Calculated properties

| Formula | Space group | Method | Result |
|---|---|---|---|
| Cu7As | Pmmn | r2SCAN+rVV10 | smallest copper–copper separation d_min 2.49 Å; shortest Cu–As bond length 2.55 Å |
| FePt2Ag | No. 123 | r2SCAN | shortest Fe–Pt bond length 2.61 Å; smallest silver–silver separation d_min 2.83 Å |
| Sr2RhPt3Sn4 | P-4m2 | r2SCAN | shortest Pt–Sn bond length 2.66 Å; shortest Rh–Sn bond length 2.66 Å; shortest Sr–Sn bond length 3.50 Å |
| UCoSbH2 | No. 194 | r2SCAN | shortest Co–H bond length 1.58 Å; shortest Co–Sb bond length 2.47 Å; shortest U–H bond length 2.53 Å |
| Ru2FeSi | No. 123 | r2SCAN | shortest Ru–Fe bond length 2.54 Å; shortest Ru–Si bond length 2.54 Å |
| KEu2Br6 | No. 162 | r2SCAN+rVV10 | shortest Eu–Br bond length 2.92 Å; shortest K–Br bond length 3.25 Å |
| TiFe4Ni15 | No. 123 | r2SCAN | shortest Fe–Ni bond length 2.48 Å; smallest nickel–nickel separation d_min 2.48 Å; shortest Ti–Ni bond length 2.49 Å |
| ZnGa2TeS3 | No. 1 | r2SCAN | shortest Ga–S bond length 2.29 Å; shortest Zn–S bond length 2.35 Å; shortest Ga–Te bond length 2.59 Å |
| Ag2VO3F | No. 14 | r2SCAN | shortest V–O bond length 1.67 Å; shortest V–F bond length 2.02 Å; shortest Ag–O bond length 2.19 Å |
| Sc2Au4ZnSn | R-3m | r2SCAN | shortest Au–Zn bond length 2.70 Å; shortest Sc–Au bond length 2.77 Å; shortest Au–Sn bond length 2.95 Å |
| Ba2Pt3AuZn4 | P-4m2 | r2SCAN | shortest Pt–Zn bond length 2.58 Å; shortest Au–Zn bond length 2.61 Å; shortest Ba–Pt bond length 3.40 Å |
| ordered BaZn2Sn0.5Si1.5 | No. 99 | r2SCAN | smallest silicon–silicon separation d_min 2.43 Å; shortest Zn–Si bond length 2.60 Å; shortest Sn–Si bond length 2.70 Å; shortest Ba–Zn bond length 3.38 Å |
| Zr2W4Zn3C3 | No. 15 | r2SCAN | shortest W–C bond length 2.06 Å; shortest Zr–C bond length 2.33 Å; smallest zinc–zinc separation d_min 2.67 Å |
| Sr3Rh2Zn | No. 167 | r2SCAN | shortest Rh–Zn bond length 2.43 Å; shortest Sr–Rh bond length 3.09 Å |
| Ca2Pt4Si3Sb | No. 115 | r2SCAN | shortest Pt–Si bond length 2.38 Å; shortest Pt–Sb bond length 2.60 Å; shortest Ca–Pt bond length 3.25 Å |
| C15H12CdN4O4 | P-1 | r2SCAN+rVV10 | shortest C–H bond length 1.08 Å; shortest C–O bond length 1.26 Å; shortest C–N bond length 1.32 Å; smallest carbon–carbon separation d_min 1.36 Å; shortest Cd–O bond length 2.25 Å |
| LaNiRhGa2 | No. 129 | r2SCAN | shortest Ni–Ga bond length 2.40 Å; shortest Rh–Ga bond length 2.52 Å; shortest La–Ni bond length 3.19 Å |
| C8H8OS2 | No. 4 | r2SCAN+rVV10 | shortest C–H bond length 1.08 Å; smallest carbon–carbon separation d_min 1.39 Å; shortest O–S bond length 1.49 Å; shortest C–S bond length 1.85 Å |
| Sc6GaTe5 | C2/m | r2SCAN+rVV10 | shortest Sc–Ga bond length 2.67 Å; shortest Sc–Te bond length 2.92 Å |
| Cu2O(SeO4) | No. 12 | r2SCAN | shortest Se–O bond length 1.63 Å; shortest Cu–O bond length 1.91 Å |
| CaPb2P2 | No. 194 | r2SCAN+rVV10 | shortest Pb–P bond length 2.75 Å; shortest Ca–P bond length 2.92 Å |
| C11H11NO3S2 | No. 2 | r2SCAN+rVV10 | shortest C–H bond length 1.08 Å; shortest O–N bond length 1.23 Å; shortest C–O bond length 1.25 Å; smallest carbon–carbon separation d_min 1.38 Å; shortest C–S bond length 1.73 Å |
| ZnIn2S4 | No. 111 | r2SCAN | shortest Zn–S bond length 2.35 Å; shortest In–S bond length 2.48 Å |
| Mn2TiS4 | No. 8 | r2SCAN | shortest Ti–S bond length 2.37 Å; shortest Mn–S bond length 2.44 Å |
| YAc(AsO4)2 | No. 82 | r2SCAN | shortest As–O bond length 1.70 Å; shortest Y–O bond length 2.40 Å; shortest Ac–O bond length 2.54 Å |
| YZrSbO6 | No. 163 | r2SCAN | shortest Sb–O bond length 1.99 Å; shortest Zr–O bond length 2.10 Å; shortest Y–O bond length 2.31 Å |
| ZrCo6Ge6 | P6/mmm | r2SCAN | shortest Co–Ge bond length 2.40 Å; smallest germanium–germanium separation d_min 2.45 Å; shortest Zr–Ge bond length 2.62 Å |
| orthorhombic Co2Si | - | r2SCAN | shortest Co–Si bond length 2.27 Å |
| MgTa2Pd9 | I4/mmm | r2SCAN | smallest palladium–palladium separation d_min 2.72 Å; shortest Ta–Pd bond length 2.72 Å; shortest Mg–Pd bond length 2.79 Å |
| YPd6Ga4 | P-6m2 | r2SCAN | shortest Pd–Ga bond length 2.51 Å; shortest Y–Pd bond length 3.16 Å |
| Ba2PtSnO6 | R-3m | r2SCAN | shortest Pt–O bond length 2.01 Å; shortest Sn–O bond length 2.01 Å; shortest Ba–O bond length 2.88 Å |
| La3IrC4 | No. 12 | r2SCAN | smallest carbon–carbon separation d_min 1.33 Å; shortest Ir–C bond length 1.96 Å; shortest La–C bond length 2.58 Å |